Simulation summary

1. P at the coincidence interface of Ru(0001) with two sheets of graphene, energetically preferred site, 0.82 nm² of interface per solute atom, supercell of 13:16 surface unit cells, rotated 13.9°, graphene strain -1% and -1%: r²SCAN+rVV10 (remark: an idealized interface, with no sites tried inside the graphene) nearest Ru neighbor distance of the P solute 2.41 Å, nearest C neighbor distance of the P solute 3.24 Å, Bader charge on the P solute atom -0.34 e, local magnetic moment of the P solute from Hirshfeld analysis 0.00 μB, Voronoi cell volume of the P solute 14.5 Å³